HSE06 predicts that the (001) surface of ScPdSi in Pnma (3.7 Å film) (remark: doubtful: it includes the strain energy of another functional's geometry) has a surface energy of 1.75 J/m2. HSE06 gives a (10-10)-oriented surface of Ga5PtSc3 in P-62m, #189 (5.7 Å film) (remark: doubtful: it includes the strain energy of another functional's geometry) a surface energy of 1.68 J/m2. HSE06 gives a (110)-oriented surface of AlNi2Mg in Fm-3m, #225 (6.2 Å film) (remark: doubtful: it includes the strain energy of another functional's geometry) a surface energy of 1.45 J/m2. HSE06 gives the (100) surface of CdHg2Se2Te in Cmc21 (13.2 Å film) (remark: doubtful: it includes the strain energy of another functional's geometry) a surface energy of 0.12 J/m2. HSE06 gives a (001)-oriented surface of Ag2S in P212121, #19 (7.1 Å film) (remark: doubtful: it includes the strain energy of another functional's geometry) a surface energy of 0.24 J/m2. PET-OMat-S (machine-learned potential) predicts that the (110) surface of WMo9 in P4/mmm (4.4 Å film) has a surface energy of 2.69 J/m2. HSE06 predicts that a (010)-oriented surface of YbNi in Pnma, #62 (7.8 Å film) (remark: doubtful: it includes the strain energy of another functional's geometry) has a surface energy of 1.03 J/m2. r2SCAN+D3(BJ)+SOC gives a (010)-oriented surface of eta-Sn4Au in Ccce, #68 (5.9 Å film) a surface energy of 0.55 J/m2. LDA gives a (110)-oriented surface of SnNbTa in I4mm, #107 (12.4 Å film) (remark: doubtful: it includes the strain energy of another functional's geometry) a surface energy of 1.91 J/m2. r2SCAN+D3(BJ)-ATM predicts that a (0001)-oriented surface of In3ZnAg3 in P63/mmc, #194 (4.5 Å film) has a surface energy of 0.88 J/m2. r2SCAN+rVV10 gives the (110) surface of VMo in Pm-3m (12.9 Å film) (remark: doubtful: it includes the strain energy of another functional's geometry) a surface energy of 3.18 J/m2. r2SCAN+SOC predicts that a (10-10)-oriented surface of AuPd2Pt in R-3m, #166 (8.0 Å film) (remark: doubtful: it includes the strain energy of another functional's geometry) has a surface energy of 1.63 J/m2. HSE06 predicts that a (10-10)-oriented surface of Sn2Al3CoSc3 in P-62m, #189 (12.0 Å film) (remark: doubtful: it includes the strain energy of another functional's geometry) has a surface energy of 1.14 J/m2. LDA gives a (100)-oriented surface of Sr3AsBi in Pmmn, #59 (4.8 Å film) (remark: doubtful: it includes the strain energy of another functional's geometry) a surface energy of 0.71 J/m2. r2SCAN predicts that the (110) surface of Cs2NaTiCl6 in Fm-3m (7.3 Å film) (remark: doubtful: the reference from which the result counts may be unsound) has a surface energy of 0.19 J/m2. BEEF-vdW gives a (110)-oriented surface of AuPdCa2 in Fm-3m, #225 (10.0 Å film) (remark: doubtful: it includes the strain energy of another functional's geometry) a surface energy of 0.66 J/m2. PBEsol predicts that a (110)-oriented surface of WNb in Amm2, #38 (8.3 Å film) has a surface energy of 3.35 J/m2. SevenNet-0 (machine-learned potential) predicts that a (10-11)-oriented surface of Ni4Co in R-3m, #166 (4.2 Å film) has a surface energy of 2.20 J/m2. PBEsol predicts that the (001) surface of Nb2VAu2 in I4/mmm (7.6 Å film) has a surface energy of 1.72 J/m2. SevenNet-0 (machine-learned potential) gives a (100)-oriented surface of Pt4Rh4Mo in I4/mmm, #139 (8.2 Å film) a surface energy of 1.70 J/m2. r2SCAN predicts that the (0001) surface of Rh in R-3m (6.5 Å film) has a surface energy of 2.12 J/m2. HSE06 gives the (11-20) surface of LiBa2AgP2 in P-6m2 (6.7 Å film) a surface energy of 0.78 J/m2. HISS gives a (100)-oriented surface of NiIrSrSb2 in P4/nmm, #129 (9.1 Å film) (remark: doubtful: it includes the strain energy of another functional's geometry) a surface energy of 0.90 J/m2. AM05 gives the (10-10) surface of WNi2 in P6/mmm (10.5 Å film) a surface energy of 3.29 J/m2. MACE-MPA-0 (machine-learned potential) gives a (11-20)-oriented surface of GaCuNb4C2 in P-6m2, #187 (7.8 Å film) a surface energy of 2.02 J/m2. HISS predicts that a (100)-oriented surface of Al3In2P2As3 in C2, #5 (9.1 Å film) (remark: doubtful: it includes the strain energy of another functional's geometry) has a surface energy of 1.16 J/m2. HSE12 gives the (11-20) surface of PtNi2Si3 in R3m (7.4 Å film) (remark: doubtful: it includes the strain energy of another functional's geometry) a surface energy of 1.49 J/m2. MS-B86bl gives the (10-10) surface of Ti2Ru3Ga in P-3m1 (3.7 Å film) (remark: doubtful: it includes the strain energy of another functional's geometry) a surface energy of 2.80 J/m2. PBEsol gives a (100)-oriented surface of AgNaF2 in R-3m, #166 (13.6 Å film) a surface energy of 0.20 J/m2. r2SCAN gives a (11-20)-oriented surface of NiTi3S6 in R-3, #148 (5.8 Å film) a surface energy of 0.65 J/m2. PET-OMAD-S (machine-learned potential) gives a (11-20)-oriented surface of AlInNSb in P3m1, #156 (3.9 Å film) a surface energy of 0.23 J/m2. r2SCAN predicts that a (311)-oriented surface of face-centered cubic Pd (5.8 Å film) has a surface energy of 1.81 J/m2. As measured, Pd (fcc, Fm-3m) has a mean surface energy of 2.1 J/m².